Compound, Theory, Remark, "Surface reaction energy ΔE, each adsorbate in its own cell [eV]"
dissociation of adsorbed OSiO into adsorbed SiO and O on Rh(111), optB88-vdW//rev-vdW-DF2, not checked against measurements, -0.04
MoO2Br2 + Si → MoO2Br + SiBr reaction with all species adsorbed on Mo(321), optB88-vdW//rev-vdW-DF2, this method puts whole depositions too far uphill, 1.51